First-principles data

Task: estimate the r2SCAN+rVV10 result for HfTiSe2Te2 (C2/m) (on the lattice of HfSnSe2Te2) (remark: doubtful: the average over energy may be far from the value at the Fermi level itself, and can even change the other way).
Answer: average DOS within approximately ±0.2 eV of the Fermi level 0.283 states/eV per atom

Q: What does rMGGAC give for CaPdMg6 (P4/mmm)?
A: The average DOS within approximately ±0.2 eV of the Fermi level is 0.525 states/eV per atom.

Q: What does GGA-PBEsol give for CuNb (Pm-3m)?
A: The average DOS within approximately ±0.2 eV of the Fermi level is 0.660 states/eV per atom and the ⟨v_F⟩ is 4.173 10⁵ m/s.

Task: estimate the HSE result for Mg3La4Sn (R-3m).
Answer: average DOS within approximately ±0.2 eV of the Fermi level 0.700 states/eV per atom